Computed values

Formula	Space group	Case	Method	Result
AlLaGe2	-	(001)-oriented film, film thickness ~7 Å, plane indexed on the ordered lattice	vdW-DF-cx	electronic density of states near the Fermi level (within about 0.2 eV) 0.356 states/eV per atom
hexagonal Mn3N (11-20)	#187	film 6.4 angstroms in thickness	DFT-HSE06	electronic density of states near the Fermi level (within about 0.2 eV) 0.284 states/eV per atom; spin polarization ratio near the Fermi energy 7.20 %